Calculated properties

According to r2SCAN, a Zn atom (bonded to 4 O at 1.88 to 2.16 Å) in amorphous InGaZnO4 (cooled at 3 K/ps) (defect-free, quenched sample 7) (remark: such values missed their lab check; a learned potential made the glass; the sign means little, as η is near 1) has a zinc-67 quadrupolar coupling C_Q of 29.1 MHz and an electric field gradient asymmetry parameter of 0.99. According to LAK on r²SCAN geometries, a Zn atom (bonded to 4 O; 2.56 Å from the defect) at interstitial H (charge -1; as a hydroxyl; nearest metals Zn at 2.5 Å, Zn at 2.6 Å, In at 2.7 Å, Ga at 3.0 Å and Zn at 3.0 Å) in amorphous In-Ga-Zn-O (In:Ga:Zn = 1:3:6) (remark: such values missed their lab check; a learned potential made the glass; it may ionize in a larger cell; metals trap two of the electrons, and in HSE06 such forms are almost never as stable as charge +1; includes a lasting rearrangement of the glass; the sign means little, as η is near 1) has a zinc-67 quadrupolar coupling C_Q of 26.3 MHz. At the r2SCAN level, a Zn atom (bonded to 5 O at 1.99 to 2.17 Å) in amorphous In-Ga-Zn oxide (In:Ga:Zn = 3:1:2) (defect-free, quenched sample 2) (remark: such values missed their lab check; a learned potential made the glass) shows a zinc-67 quadrupolar coupling C_Q of 6.5 MHz and an electric field gradient asymmetry parameter of 0.72. At the r2SCAN level, a Zn atom (bonded to 4 O; 3.46 Å from the defect) at an O vacancy holding two H (charge 0; as two H on metals; the missing O was bonded to 1 In, 1 Ga and 2 Zn; nearest metals In at 1.9 Å, Ga at 2.0 Å, Zn at 2.1 Å, Zn at 2.2 Å and Zn at 3.6 Å) in amorphous In-Ga-Zn-O (In:Ga:Zn = 2:1:1) (remark: such values missed their lab check; a learned potential made the glass) shows a zinc-67 quadrupolar coupling C_Q of 24.2 MHz and an electric field gradient asymmetry parameter of 0.82. According to r2SCAN, a Zn atom (bonded to 4 O; to 5 O without the defect; 3.64 Å from the defect) at interstitial H (charge -1; as H on metal; nearest metals Zn at 1.6 Å, Zn at 1.7 Å, In at 2.7 Å, In at 3.4 Å and Ga at 3.6 Å) in amorphous In-Ga-Zn-O (In:Ga:Zn = 5:1:6) (remark: such values missed their lab check; a learned potential made the glass; usually not the lowest form at this charge; includes a lasting rearrangement of the glass) has a zinc-67 quadrupolar coupling C_Q of -24.8 MHz and an electric field gradient asymmetry parameter of 0.89. At the HSE06 on r²SCAN geometries level, a Zn atom (bonded to 4 O at 1.92 to 2.05 Å) (the lower in coupling of 2 such) in amorphous InZnO_x (In/Zn = 1/1) (pristine, quenched model 2) (remark: such values missed their lab check; a learned potential made the glass) shows a zinc-67 quadrupolar coupling C_Q of -22.7 MHz. At the LAK on r²SCAN geometries level, a Zn atom (bonded to 4 O; 3.51 Å from the defect) at interstitial H (charge -1; as H on metal; nearest metals Zn at 1.7 Å, Zn at 1.7 Å, Zn at 2.5 Å, Zn at 2.7 Å and Zn at 2.8 Å) in amorphous InZnO_x (In/Zn = 1/3) (remark: such values missed their lab check; a learned potential made the glass; usually not the lowest form at this charge) shows a zinc-67 quadrupolar coupling C_Q of -12.2 MHz. At the HSE06 on r²SCAN geometries level, a Zn atom (bonded to 4 O; to 5 O without the defect; 2.25 Å from the defect) at an O vacancy (charge +2; the missing O was bonded to 2 In and 2 Zn; nearest metals In at 2.2 Å, Zn at 2.3 Å, Zn at 2.4 Å, In at 2.6 Å and Zn at 3.4 Å) in amorphous InZnO_x (In/Zn = 1/2) (remark: such values missed their lab check; a learned potential made the glass; includes a lasting rearrangement of the glass) shows a zinc-67 quadrupolar coupling C_Q of 35.8 MHz. At the HSE06 on r²SCAN geometries level, a Zn atom (bonded to 3 O; to 4 O without the defect; 1.73 Å from the defect) at an O vacancy (charge 0; the missing O was bonded to 4 Zn; nearest metals Zn at 1.6 Å, Zn at 1.7 Å, Zn at 1.7 Å, Zn at 1.9 Å and Zn at 3.7 Å) in amorphous GaZnO_x (Ga/Zn = 1/5) (remark: such values missed their lab check; a learned potential made the glass) shows a zinc-67 quadrupolar coupling C_Q of 18.7 MHz. According to r2SCAN, a Zn atom (neighbours O at 1.92, 1.94, 1.99 and 2.10 Å; nearest metal In at 3.04 Å; 2.48 Å from the defect) at interstitial H (charge +1; as a hydroxyl; nearest metals Zn at 2.5 Å, Zn at 2.6 Å, In at 2.8 Å, Zn at 2.9 Å and Zn at 3.0 Å) in amorphous In-Ga-Zn oxide (In:Ga:Zn = 2:1:2) (remark: such values missed their lab check; a learned potential made the glass) has a zinc-67 quadrupolar coupling C_Q of 23.6 MHz and an electric field gradient asymmetry parameter of 0.43. At the HSE06 on r²SCAN geometries level, a Zn atom (bonded to 4 O; 3.03 Å from the defect) at interstitial H (charge -1; as a hydroxyl; nearest metals Zn at 2.4 Å, Zn at 2.4 Å, Zn at 2.5 Å, Ga at 2.8 Å and In at 3.0 Å) in amorphous In-Ga-Zn-O (In:Ga:Zn = 1:1:2) (remark: such values missed their lab check; a learned potential made the glass; it may ionize in a larger cell; metals trap two of the electrons, and in HSE06 such forms are almost never as stable as charge +1) shows a zinc-67 quadrupolar coupling C_Q of -12.9 MHz. According to HSE06 on r²SCAN geometries, a Zn atom (with a share of the trapped electrons; neighbours O at 1.95, 1.99 and 2.17 Å; nearest metal Zn at 2.49 Å; 1.84 Å from the defect) at an O vacancy (charge 0; the missing O was bonded to 4 Zn; nearest metals Zn at 1.5 Å, Zn at 1.5 Å, Zn at 1.8 Å, Ga at 2.9 Å and Zn at 3.0 Å) in amorphous GaZnO_x (Ga/Zn = 1/2) (remark: such values missed their lab check; a learned potential made the glass) has a zinc-67 quadrupolar coupling C_Q of 22.7 MHz and an electric field gradient asymmetry parameter of 0.18. At the r²SCAN with semicore states level, a Zn atom (bonded to 4 O at 1.91 to 2.03 Å) in amorphous InZnO_x (In/Zn = 2/1) (pristine, quenched model 1) (remark: such values missed their lab check; a learned potential made the glass) shows a zinc-67 quadrupolar coupling C_Q of -22.2 MHz. According to r2SCAN, a Zn atom (bonded to 4 O; 3.56 Å from the defect) at an O vacancy holding one H (charge -1; as H on metal; the missing O was bonded to 1 In, 1 Ga and 1 Zn; nearest metals Ga at 2.0 Å, In at 2.1 Å, Zn at 2.4 Å, In at 3.2 Å and Zn at 3.5 Å) in amorphous In-Ga-Zn oxide (In:Ga:Zn = 1:1:4) (remark: such values missed their lab check; a learned potential made the glass; it may ionize in a larger cell; metals trap two of the electrons, and in HSE06 such forms are almost never as stable as charge +1) has a zinc-67 quadrupolar coupling C_Q of 28.6 MHz and an electric field gradient asymmetry parameter of 0.36. At the r2SCAN level, a Zn atom (bonded to 4 O; 2.89 Å from the defect) at interstitial H (charge -1; as H on metal; nearest metals In at 1.9 Å, In at 2.0 Å, In at 2.7 Å, Zn at 2.9 Å and In at 3.2 Å) in amorphous In-Ga-Zn-O (In:Ga:Zn = 3:1:1) (remark: such values missed their lab check; a learned potential made the glass; usually not the lowest form at this charge; includes a lasting rearrangement of the glass) shows a zinc-67 quadrupolar coupling C_Q of 16.0 MHz and an electric field gradient asymmetry parameter of 0.59. At the LAK on r²SCAN geometries level, a Zn atom (bonded to 5 O at 1.90 to 2.42 Å) in amorphous In-Ga-Zn-O (In:Ga:Zn = 5:1:3) (pristine, quenched model 4) (remark: such values missed their lab check; a learned potential made the glass) shows a zinc-67 quadrupolar coupling C_Q of -26.5 MHz.